First-principles data

compound & symmetry & system & method & result \\
\hline
VPtS₂Se₂ & - & nanosheet & DFT (PBEsol) & DOS near EF (about ±0.2 eV) 0.383 states/eV per atom; DOS spin polarization near EF 67.80 %; maximum atom-resolved spin moment 1.190 μB \\
Zr3TiO6Se2 & Pm & - & r2SCAN meta-GGA & volume 15 Å3/atom \\